First-principles data

| formula | symmetry | theory | result |
|---|---|---|---|
| ReAg3Br2Cl6 | C2/m, monoclinic | r2SCAN+rVV10 | Bader volume averaged over Ag sites 19.5 Å^3; Bader volume averaged over Re sites 13.0 Å^3; Bader volume averaged over Br sites 32.6 Å^3; Bader volume averaged over Cl sites 25.5 Å^3 |
| Al2AgPtTi2 | P-6m2, hexagonal | r²SCAN | reflectance at 450 nm 45 %; reflectance at 550 nm 52 %; reflectance at 633 nm 54 %; reflectance at 650 nm 54 % |
| Ga2Be3Nb3 | Cmcm, orthorhombic | r²SCAN | unscreened intraband plasma energy 3.02 eV; smallest principal value of unscreened ħω_p 2.66 eV; lowest plasmon frequency 19.04 eV; opaque-surface solar absorptance α_sol 46 %; daylight transmittance of a 10 nm film 25 %; width of the hyperbolic frequency range 0.00 eV |
| WCu3O6 | Pa-3, cubic | r2SCAN+U | occupation n_3d per Cu atom 9.2; centroid of the occupied Cu 3d PDOS (E_VBM = 0) -3.20 eV; occupation n_5d per W atom 3.0; centroid of the occupied W 5d PDOS (E_VBM = 0) -4.45 eV; occupation n_2p per O atom 5.0; centroid of the occupied O 2p PDOS (E_VBM = 0) -3.06 eV |
| FeCoSr4O8 | Cmmm, orthorhombic | r2SCAN+U | hole effective mass along [100] 0.31 m_e; hole eff. mass (c direction) 0.96 m_e; hole effective mass along b 1.2 m_e |
| ordered Sc2Te2.5S0.5 | C2/m, monoclinic | r2SCAN+rVV10 | Bader volume averaged over Sc sites 11.6 Å^3; Bader volume averaged over Te sites 40.2 Å^3; Bader volume averaged over S sites 28.7 Å^3 |
| ZnRhRuTi | P4mm, tetragonal | r²SCAN | PDOS(EF) of titanium 3d orbitals per eV per atom of Ti 0.50; PDOS(EF) of ruthenium 4d orbitals per eV per atom of Ru 0.43; PDOS(EF) of rhodium 4d orbitals per eV per atom of Rh 0.49; PDOS(EF) of zinc 3d orbitals per eV per atom of Zn 0.018 |
| La5Na3Cl18 | P-6, hexagonal | r2SCAN+rVV10 | average Na Bader charge 0.90 e; average La Bader charge 2.13 e; average Cl Bader charge -0.74 e |